First-principles data

Sr_Zr in m-ZrO2 was studied in DD-RSH-CAM (remark: this charge state isn't settled), where its nearest-neighbour Sr–O distance, charge state +2 equals 2.31 Å, its strontium displacement from the lattice site in the +2 charge state equals 0.74 Å, its nearest-neighbour Sr–O distance, charge state +1 equals 2.30 Å, its strontium displacement from the lattice site in the +1 charge state equals 0.27 Å, its nearest-neighbour Sr–O distance, charge state 0 equals 2.29 Å and its strontium displacement from the lattice site in the 0 charge state equals 0.19 Å.

Sr_In in Ga1 In1 O4 Zn1 (R3m) was studied in hybrid DFT (HSE06), where its nearest-neighbour Sr–O distance, charge state -1 equals 2.40 Å and its strontium displacement from the lattice site in the -1 charge state equals 0.02 Å.